DFT results

| crystal | space group | functional | remark | result |
|---|---|---|---|---|
| Mn4Sr2SiGe3 | No. 38 | PBEsol | doubtful: it relaxed to a cell whose proportions differ from the given one's by over 8% | E_mix (ref. SrMn2Ge2 and SrMn2Si2, both I4/mmm) -1.623 meV/atom; Poisson's ratio (Hill) 0.210; longitudinal sound speed in the polycrystalline material 5.071 km s⁻¹; polycrystalline shear wave velocity 3.073 km s⁻¹; θD from elastic constants 387.4 K |
| SrMn2SiGe | Cmcm | HSE03 | doubtful: it includes the strain energy of another functional's geometry | E_mix (ref. SrMn2Ge2 and SrMn2Si2, both I4/mmm) 0.993 meV/atom |